Simulation summary

Calculations on AcRhAsO (space group P4/nmm) with DFT (r2SCAN) yield a ΔE_f of -2.13 eV atom⁻¹.

With DFT (r2SCAN), we obtain for LiBeGa₃As₄ (space group I222) a bulk modulus of 70 GPa.